Computed values

At the DFT (r2SCAN) level, niobium antimonide (Nb₅Sb₄) (space group I4/m, no. 87) shows an a-axis resistivity at 300 K of 62 μΩ cm and an electrical resistivity along the c axis at 300 K of 42 μΩ cm.

At the DFT (r2SCAN) level, yttrium cobalt silicide (YCo₂Si₂) (space group I4/mmm, no. 139) shows an yttrium phonon band centre of 155 cm-1, a cobalt phonon band centre of 239 cm-1 and a silicon phonon band centre of 346 cm-1.

At the DFT (r2SCAN) level, copper germanide (Cu₇Ge) (space group Fm3̄m, no. 225) shows a pressure coefficient of the highest-frequency mode of 3.8 cm-1/GPa, a mode gamma of the highest-energy phonon of 2.39, a γ_min for phonon modes with ω ≥ 50 cm-1 of 1.7 and a bulk modulus (K) of 155 GPa.

At the r²SCAN+rVV10 level, strontium bismuth oxide (SrBi₂O₄) (space group C2/m, no. 12) (for T = 300 K) shows a median v_g (heat carriers, highest-κ direction) of 1.8 km/s and a median lifetime of heat-carrying phonons along the direction of highest thermal conductivity of 4.9 ps.